{"formula": "ε-TiO", "case": "-2.4% biaxial strain in the (10-10) plane", "xc": "GFN1-xTB (tight binding)", "remark": "without LO-TO splitting", "maximum zone-center phonon frequency (no LO-TO splitting) [1/cm]": 497}
{"formula": "LaCo2GeSi", "sg": "I4mm", "xc": "PET-OMat-S (machine-learned potential)", "enthalpy of formation [eV per atom]": -0.66}
{"formula": "CaGa2Sb2O7", "sg": "R32", "xc": "r2SCAN", "average volume per atom [Å³/atom]": 15.9}
{"formula": "ilmenite-type NbNaO3", "case": "-1% biaxial strain in the (0001) plane", "xc": "r2SCAN", "static dielectric constant": 13.8, "expt.": "unstrained NbNaO3 (Pbcm): static permittivity = 600 (single crystal)"}
{"formula": "CuV2O6", "sg": "P-1", "case": "+0.5% uniaxial strain along [001]", "xc": "r2SCAN", "lowest q = 0 optical phonon frequency ν_opt (minus sign if imaginary) [1/cm]": 102.8}
{"formula": "tetragonal CaC4Se4", "sg": "I41/amd, no. 141", "xc": "PBEsol", "remark": "doubtful", "orientationally averaged electronic relative permittivity εr,∞": 8.487, "directionally averaged long-wavelength refractive index": 2.913}
{"formula": "trigonal Zr5HfC3N3", "sg": "P3m1, no. 156", "xc": "r2SCAN", "300 K lattice-scattering resistivity in the basal plane [uOhm cm]": 36.08, "c-axis ρe-ph at room temperature [uOhm cm]": 32.13, "electron-phonon mass enhancement parameter λ": 0.383, "electron MFP at room temperature [nm]": 7.369}
{"formula": "MgHg5SSe5", "sg": "Cm", "xc": "r2SCAN", "enthalpy of formation [eV per atom]": -0.39}
{"formula": "tetragonal InCrHf2", "sg": "P4/mmm, no. 123", "case": "+2.4% uniaxial strain along [100]", "xc": "OFR2", "density of electronic states g(E) within roughly 0.2 eV on either side of the Fermi level [states/eV per atom]": 0.646, "avg. Fermi velocity vF [10⁵ m/s]": 3.243, "strain energy Es [meV per atom]": 4.038, "σ (uniaxial, tension positive) [GPa]": 3.047}
{"formula": "Sn2P2Te5", "sg": "P-3m1", "case": "on the lattice of Ge2P2Te5", "xc": "BEEF-vdW", "remark": "without LO-TO splitting", "maximum zone-center phonon frequency (no LO-TO splitting) [1/cm]": 249}
{"formula": "hexagonal Al3BP4", "sg": "P63mc, no. 186", "xc": "PBEsol", "highest Γ-point phonon frequency of the simulation cell [1/cm]": 653.8, "mixing energy relative to BP and AlP in the P63mc structure [meV per atom]": 124.6}
{"formula": "cubic AlZnRh2", "sg": "Fm-3m, no. 225", "xc": "vdW-DF-cx", "average volume per atom [Å³/atom]": 13.3}
{"formula": "Pd9CdIn2", "sg": "P-3m1", "xc": "LDA", "average volume per atom [Å³/atom]": 15.2}
{"formula": "orthorhombic ZnCaBaSb2", "sg": "Cmc21, no. 36", "xc": "PBE0", "theoretical Eg (direct) [eV]": 1.413}
{"formula": "tetragonal YLiTe2", "sg": "P4/mmm, no. 123", "xc": "PBEsol", "average volume per atom [Å³/atom]": 27.6}
{"formula": "CaFeO2", "sg": "P4/mmm", "xc": "r2SCAN", "magnetic moment [μB/atom]": 0.88}
{"formula": "LaHfCu2", "sg": "P4/mmm", "xc": "LDA", "density of electronic states g(E) within roughly 0.2 eV on either side of the Fermi level [states/eV per atom]": 1.094, "avg. Fermi velocity vF [10⁵ m/s]": 3.300}
{"formula": "tetragonal PdV5", "sg": "P4/mmm, no. 123", "xc": "PBEsol+SOC", "density of electronic states g(E) within roughly 0.2 eV on either side of the Fermi level [states/eV per atom]": 1.080}
{"formula": "tetragonal ZnPt4Ge2", "sg": "P4/mmm, no. 123", "xc": "PET-OMat-S (machine-learned potential)", "remark": "without LO-TO splitting", "maximum zone-center phonon frequency (no LO-TO splitting) [1/cm]": 232}
{"formula": "tetragonal In3CuAs2S2", "sg": "P-4m2, no. 115", "xc": "HSE06", "Hill-averaged shear modulus GH [GPa]": 27.78, "polycrystalline Young's modulus (Hill) [GPa]": 72.48, "elastic tensor component C11 [GPa]": 111.4, "elastic tensor component C12 [GPa]": 29.46, "elastic tensor component C13 [GPa]": 49.19, "elastic tensor component C33 [GPa]": 78.91}
{"formula": "tetragonal AgAu2Mg3", "sg": "P4/mmm, no. 123", "xc": "PBEsol", "average volume per atom [Å³/atom]": 17.4}
{"formula": "trigonal Ca2SrF6", "sg": "P-31m, no. 162", "xc": "HSE06", "theoretical VBM–CBM gap [eV]": 8.82}
{"formula": "tetragonal Ba4GeP", "sg": "P4/mmm, no. 123", "xc": "r2SCAN", "average volume per atom [Å³/atom]": 40.4}
{"formula": "cubic Laves phase Co2Ti", "xc": "HSE06", "theoretical VBM–CBM gap [eV]": 0.00}